Simulation summary

Compound; Case; Method; Remark; Ionic dipole moment per unit volume from formal charges [μC/cm2]
perovskite SrZrO3 supercell of 8 formula units with 1 Zr replaced by Mg and 1 O removed; stress-free P1 cell, most stable ordering found, pseudocubic frame with a ≤ b ≤ c; PBEsol; "not checked against measurements; the cell is polar, so this may be a frozen ferroelectric's response; includes local shifts around the defects"; 4.6
perovskite PbTiO3; (111) film at 0% biaxial strain, space group Cm, pseudocubic axes a ≤ b ≤ c; LDA; "not checked against measurements; the cell is polar, so this may be a frozen ferroelectric's response"; 44.6
Sc-substituted perovskite CaTiO3 (1 Sc_Ti + 1 H_i per 8 f.u.); stress-free P1 cell, most stable ordering found, pseudocubic frame with a ≤ b ≤ c; r²SCAN+rVV10; "not checked against measurements; the cell is polar, so this may be a frozen ferroelectric's response; includes local shifts around the defects"; 9.7
perovskite BaTiO3 with 2 Nd for Ba and 2 Al for Ti in 8 formula units; one quasi-random cell, stress-free, space group Cm, pseudocubic axes a ≤ b ≤ c; PBEsol; "not checked against measurements; the cell is polar, so this may be a frozen ferroelectric's response; includes local shifts around the defects"; 12.2
Ruddlesden-Popper Sr5Ti4O13 with Sr-site Ba substitution (x = 2/2 per formula unit); lowest arrangement found, stress-free, space group Aea2, the ideal Ruddlesden-Popper cell's axes a ≤ b; LDA; "not checked against measurements; functionals disagree on whether it's polar; the cell is polar, so this may be a frozen ferroelectric's response; includes local shifts around the defects"; 1.1